DFT results

- La3CuGa3Ge2 (space group P-62m): r2SCAN interband ε2 at 3 eV 17, interband ε2 at 5 eV 6.3
- Ba2Zn3In4Sn (space group P-4m2): r2SCAN interband ε2 at 0.5 eV 75, interband ε2 at 0.75 eV 32, interband ε2 at 1 eV 20, interband ε2 at 1.25 eV 19, interband ε2 at 1.5 eV 25, interband ε2 at 2 eV 23
- LaSb3 (space group C2/m): r2SCAN+rVV10 interband ε2 at 3 eV 16, interband ε2 at 5 eV 7.8
- Ti6PdSb2 (space group P-62m): r2SCAN interband ε2 at 3 eV 18, interband ε2 at 5 eV 9.5
- Zr8Co2Ru (space group C2/m): r2SCAN interband ε2 at 0.5 eV 62, interband ε2 at 0.75 eV 53, interband ε2 at 1 eV 41, interband ε2 at 1.25 eV 38, interband ε2 at 1.5 eV 34, interband ε2 at 2 eV 26
- InSn2Bi (space group Pmmn): r2SCAN+rVV10 interband ε2 at 3 eV 7.4, interband ε2 at 5 eV 3.8
- Sc2Zn2Al (space group P4/mbm): r2SCAN interband ε2 at 3 eV 7.5, interband ε2 at 5 eV 11
- Mg3Ag8 (space group C2/m): r2SCAN interband ε2 at 3 eV 6.7, interband ε2 at 5 eV 3.4
- TiNb2Sn (space group P4/mmm): r2SCAN interband ε2 at 0.5 eV 58, interband ε2 at 0.75 eV 50, interband ε2 at 1 eV 39, interband ε2 at 1.25 eV 37, interband ε2 at 1.5 eV 32, interband ε2 at 2 eV 26
- Y2MnAl3 (space group R-3m): r2SCAN interband ε2 at 0.5 eV 59, interband ε2 at 0.75 eV 45, interband ε2 at 1 eV 36, interband ε2 at 1.25 eV 24, interband ε2 at 1.5 eV 24, interband ε2 at 2 eV 18
- ZrCuAu2 (space group Pmmn): r2SCAN interband ε2 at 0.5 eV 51, interband ε2 at 0.75 eV 29, interband ε2 at 1 eV 25, interband ε2 at 1.25 eV 25, interband ε2 at 1.5 eV 20, interband ε2 at 2 eV 19
- PtGa3 (space group Cmcm): r2SCAN interband ε2 at 0.5 eV 27, interband ε2 at 0.75 eV 25, interband ε2 at 1 eV 32, interband ε2 at 1.25 eV 37, interband ε2 at 1.5 eV 34, interband ε2 at 2 eV 30
- Ti5Mn4Ag (space group P4/mmm): r2SCAN interband ε2 at 3 eV 22, interband ε2 at 5 eV 8.9
- Y3Cu4Sn4 (space group Immm): r2SCAN interband ε2 at 3 eV 17, interband ε2 at 5 eV 8.9
- Mg2RhPd (space group P4/mmm): r2SCAN interband ε2 at 3 eV 8.6, interband ε2 at 5 eV 4.9
- V4Mo4Cr (space group I4/mmm): r2SCAN interband ε2 at 3 eV 24, interband ε2 at 5 eV 13
- MoCr2 (space group Fd-3m): r2SCAN interband ε2 at 3 eV 25, interband ε2 at 5 eV 11
- ZrTaC2 (space group R-3m): r2SCAN interband ε2 at 0.5 eV 48, interband ε2 at 0.75 eV 17, interband ε2 at 1 eV 9.4, interband ε2 at 1.25 eV 6.8, interband ε2 at 1.5 eV 5.2, interband ε2 at 2 eV 4.7
- LaBi2O6 (space group P-31m): r2SCAN interband ε2 at 0.5 eV 0.03, interband ε2 at 0.75 eV 1.5, interband ε2 at 1 eV 1.2, interband ε2 at 1.25 eV 0.23, interband ε2 at 1.5 eV 0.01, interband ε2 at 2 eV 0.00
- Sc4GaSnC2 (space group P-6m2): r2SCAN interband ε2 at 3 eV 8.7, interband ε2 at 5 eV 7.6
- ScMo3B4 (space group Amm2): r2SCAN interband ε2 at 0.5 eV 54, interband ε2 at 0.75 eV 43, interband ε2 at 1 eV 52, interband ε2 at 1.25 eV 42, interband ε2 at 1.5 eV 30, interband ε2 at 2 eV 25
- Ca2InSi (space group P21/m): r2SCAN interband ε2 at 3 eV 13, interband ε2 at 5 eV 6.1
- Ni4In2N (space group I4/mmm): r2SCAN interband ε2 at 3 eV 16, interband ε2 at 5 eV 7.5
- YRu6As4 (space group P-6m2): r2SCAN interband ε2 at 3 eV 18, interband ε2 at 5 eV 10